| crystal | symmetry | case | method | result |
|---|---|---|---|---|
| In3AlN3As | Pm, no. 6 | under biaxial strain of -2.4% in the (100) plane | r2SCAN | maximum distance from As to its first-shell neighbors 2.571 angstrom; strain along the (100) plane normal 1.523 % |
| C4H4As8 | P2_1/c, no. 14 | at 4 GPa | r2SCAN+D3(BJ) | maximum distance from As to its first-shell neighbors 2.714 angstrom; volumetric strain -16.09 % |
| ordered In0.75Ga0.25As | Amm2, no. 38 | - | PBEsol | maximum distance from As to its first-shell neighbors 2.692 angstrom |
| In5GaN2As4 | Cm, no. 8 | under biaxial strain of -1% in the (010) plane | r2SCAN | maximum distance from As to its first-shell neighbors 2.785 angstrom; strain along the (010) plane normal 1.050 % |
| TaNb3AsP3 | Cm | at 15 GPa | r2SCAN | maximum distance from As to its first-shell neighbors 2.554 angstrom; volumetric strain -6.581 % |
| InGa6As5Bi2 | Imm2, no. 44 | under biaxial strain of +2.25% in the (001) plane | r2SCAN | maximum distance from As to its first-shell neighbors 2.643 angstrom; strain along the (001) plane normal -2.133 % |
| ordered Ta0.5Nb0.5As | Imm2, no. 44 | - | r2SCAN | maximum distance from As to its first-shell neighbors 2.625 angstrom |
| InAuAs2 | C2/m, no. 12 | under biaxial strain of -0.8% in the (001) plane | r2SCAN | maximum distance from As to its first-shell neighbors 2.527 angstrom; strain along the (001) plane normal 0.906 % |
| Y6As2SbBi3 | C2/m | -4.5% uniaxial strain along [100] | r2SCAN | maximum distance from As to its first-shell neighbors 2.994 angstrom; mean lateral strain ε_lat 0.853 % |
| CaRhFeAsP | Imm2, no. 44 | - | r2SCAN | maximum distance from As to its first-shell neighbors 2.996 angstrom |
| Sr2Ni2As2N | C2/m, no. 12 | +2% strain applied along the [001] axis | r2SCAN | maximum distance from As to its first-shell neighbors 2.402 angstrom; mean lateral strain ε_lat -0.403 % |
| In7N2PAs4 | Imm2, no. 44 | at 4.5 GPa | r2SCAN | maximum distance from As to its first-shell neighbors 2.560 angstrom; volumetric strain -5.287 % |